crystal & space group & theory & result \\
\hline
Ta2AgSe2S4 & No. 12 & r2SCAN+rVV10 & band center ε_3p − EF of occupied S states -3.53 eV \\
Y8AsTe4Se3 & No. 166 & r2SCAN+rVV10 & band center ε_5s − EF of occupied Te states -12.67 eV; number of electrons in occupied 5p states per Te atom 4.6; band center ε_5p − EF of occupied Te states -4.26 eV; number of electrons in occupied 4p states per Se atom 4.5; band center ε_4p − EF of occupied Se states -5.35 eV \\
HfY5Sb6 & No. 12 & r2SCAN+rVV10 & band center ε_5p − EF of occupied Sb states -2.83 eV \\
TlRbSb & No. 12 & r2SCAN+rVV10 & band center ε_5s − EF of occupied Sb states -8.87 eV; number of electrons in occupied 5p states per Sb atom 3.7; band center ε_5p − EF of occupied Sb states -2.12 eV \\
La8GeBi3Te4 & No. 166 & r2SCAN+rVV10 & band center ε_4p − EF of occupied Ge states -1.47 eV; number of electrons in occupied 6s states per Bi atom 1.5; band center ε_6s − EF of occupied Bi states -10.82 eV; number of electrons in occupied 6p states per Bi atom 3.7; band center ε_6p − EF of occupied Bi states -2.27 eV; number of electrons in occupied 5s states per Te atom 1.6 \\
Chevrel-phase Mo6US8 & - & r2SCAN & band center ε_3p − EF of occupied S states -4.04 eV \\
InIr4Sb12 & No. 204 & r2SCAN & band center ε_5s − EF of occupied Sb states -10.12 eV; number of electrons in occupied 5p states per Sb atom 3.2; band center ε_5p − EF of occupied Sb states -3.98 eV \\
AcRuAsH & P4/nmm & r2SCAN & band center ε_4s − EF of occupied As states -11.93 eV; number of electrons in occupied 4p states per As atom 3.4; band center ε_4p − EF of occupied As states -4.33 eV; number of electrons in occupied 1s states per H atom 1.1; band center ε_1s − EF of occupied H states -4.39 eV \\
Y6SnP2S3 & C2/m & r2SCAN & band center ε_3p − EF of occupied P states -3.32 eV; number of electrons in occupied 3p states per S atom 4.7; band center ε_3p − EF of occupied S states -5.08 eV \\
VTa8C4S8 & No. 166 & r2SCAN & band center ε_3p − EF of occupied S states -4.19 eV \\
Y6GeTe2S3 & No. 12 & r2SCAN & band center ε_5s − EF of occupied Te states -12.61 eV; number of electrons in occupied 5p states per Te atom 4.5; band center ε_5p − EF of occupied Te states -4.16 eV; number of electrons in occupied 3p states per S atom 4.7; band center ε_3p − EF of occupied S states -5.36 eV \\
AgBiMgTe3 & P21/m & r2SCAN+rVV10 & band center ε_5s − EF of occupied Te states -11.43 eV; number of electrons in occupied 5p states per Te atom 4.7; band center ε_5p − EF of occupied Te states -2.96 eV \\
Pu3ICl7 & P3m1 & r2SCAN+rVV10 & band center ε_3p − EF of occupied Cl states -4.84 eV \\
LiNpCu2P2 & P-3m1 & r2SCAN & band center ε_3p − EF of occupied P states -4.14 eV \\
KAgZrTeSe2 & P21/m & r2SCAN+rVV10 & band center ε_5s − EF of occupied Te states -11.50 eV; number of electrons in occupied 5p states per Te atom 4.7; band center ε_5p − EF of occupied Te states -2.79 eV; number of electrons in occupied 4p states per Se atom 4.8; band center ε_4p − EF of occupied Se states -3.41 eV \\
LaCoIn2Te & P4/mmm & r2SCAN+rVV10 & band center ε_5p − EF of occupied Te states -2.55 eV \\